Computed values

r²SCAN+rVV10 run on a-SiO2 with OH coverage of 4.1 nm⁻², surface O atom (bonded to H and Si, and to B of the adsorbate; donating an H bond to O; 0.2 Å below the adsorbate-free surface's top heavy atom) beside intact adsorbed BF3, surface concentration Γ = 0.69 nm⁻² (remark: one small patch, and a learned potential made the glass; the surface is metastable, as it has a lower form; at best metastable, as a reacted form is lower) finished: bond length O-H = 1.04 Å, bond length O-Si = 1.65 Å, bond length O-B (to the adsorbate) = 1.59 Å, hydrogen-bond length from H to its acceptor (donated to O) = 1.43 Å
r²SCAN+rVV10 run on a-Al2O3 with OH coverage of 7.2 nm⁻², surface O atom (bonded to H and 2 Al, and to Ti of the adsorbate; donating an H bond to O; 1.4 Å below the adsorbate-free surface's top heavy atom) beside intact adsorbed TiF4, surface concentration Γ = 0.90 nm⁻² (remark: one small patch, and a learned potential made the glass; the surface is metastable, as it has a lower form; partly dissociated, with a bond stretched by over 18%; a bond of the surface opens) finished: bond length O-H = 0.99 Å, shortest bond length O-Al = 1.84 Å, longest bond length O-Al = 1.91 Å, bond length O-Ti (to the adsorbate) = 2.34 Å, hydrogen-bond length from H to its acceptor (donated to O) = 1.79 Å